Calculated properties

We ran r2SCAN on Cl interstitial migration in Pd₂Si (palladium silicide) (P-62m, hexagonal) (on the way Cl takes a site of Pd and pushes that atom out, at the highest saddle for diffusion in three dimensions, Cl next to 1 Si and 4 Pd, host Si/Pd displaced off the lattice sites) and found that its Cl Bader charge is -0.66 e and its QTAIM atomic basin volume of Cl is 17.0 Å3.

When the complex formed by an Y-for-Hf substitution and the H interstitial in HfZrO₄ (HZO) (Pc, monoclinic) (ordered alloy, ground-state structure in each charge state) is calculated with HSE06 (remark: the supercell may bias an open shell's anisotropy; not checked against measurements), the minimum principal component of the elastic dipole tensor, charge state +1, Fermi level at the valence band maximum (positive for expansion) is 8.4 eV, the middle eigenvalue of the elastic dipole tensor, charge state +1, EF at the valence band maximum (positive for lattice expansion) is 14.0 eV and the P1 in the +1 charge state for EF = Ev (elastic dipole principal values ordered P1 ≥ P2 ≥ P3, positive for dilatation of the crystal) is 14.9 eV.

When a Zn atom (bonded to 5 O; 3.33 Å from the defect) at two interstitial H from a split H2 (charge 0; as one H on metal and a hydroxyl; the metals nearest to either H are Zn at 1.7 Å, Zn at 1.7 Å, Zn at 2.3 Å, Zn at 2.4 Å and Zn at 2.6 Å) in non-crystalline In-Zn oxide of metal composition In:Zn = 1:5 is calculated with HSE06 on r2SCAN geometries (remark: such values missed their lab check; a learned potential made the glass), the QCC C_Q for Zn-67 is 25.9 MHz.

When RhCl(CO)₂(ad) → Rh(CO)₂(ad) + Cl(ad) on Al/Rh-terminated RhAl(110) precovered with 11.9 × 10¹⁴ H atoms/cm² (lateral cell area: 1.01 nm²) is calculated with rev-vdW-DF2 (remark: this method missed its lab check on clean surfaces' barriers; the barrier may be too high, as the path starts above the reactants' lowest state; the saddle has no imaginary mode on a rigid slab), the barrier height from the adsorbed reactant to the transition state is 0.63 eV and the transition-state energy relative to the gas-phase reactant is -2.37 eV.